Calculated properties

Formula	Case	Functional	Remark	Arrhenius activation energy for desorption of the gaseous product at 250 °C [eV]	Base-10 logarithm of the product desorption rate constant in s⁻¹ at 250 °C
a-SiO2 (4.1 OH/nm²)	reaction O-H* + Zr(NMe2)4 → O-Zr(NMe2)3* + HNMe2 (Zr(NMe2)4 = tetrakis(dimethylamido)zirconium) at a full inhibitor layer of acetic acid (bound by AcOH + OH* → C2H3O2* + H2O; 3.4 per nm²), less one molecule per cell,, in-plane cell area 1.45 nm², pressure of the gas 10 Pa	transition-state theory on ωB97M-V//r2SCAN+rVV10	not checked against measurements; one patch of a glass that a learned potential made; the slab has a lower form; with estimated vibrations	0.89	8.8